DFT results

Crystal  Symmetry  Case  Functional  Result
CuMn$_{2}$CrO$_{6}$  P1  at 600 kelvin  r2SCAN+U  lattice thermal conductivity κ$_{L}$ 5.6 W/(m K); isotopically pure κ$_{ph}$ 5.6 W/(m K); lattice thermal conductivity at a crystallite size of 100 nm 4.3 W/(m K); phonon thermal diffusivity 1.4 mm²/s; volumetric heat capacity at constant volume 3.89 MJ/(m³ K); heat-capacity-weighted anharmonic linewidth (% of frequency) 2.6
Cs3B6H12S4Br  P63mc  -  DFT-r2SCAN  elastic stiffness C11 22.8 GPa; elastic stiffness C12 6.5 GPa; elastic stiffness C13 8.6 GPa; elastic stiffness C33 26.0 GPa; elastic stiffness C44 8.9 GPa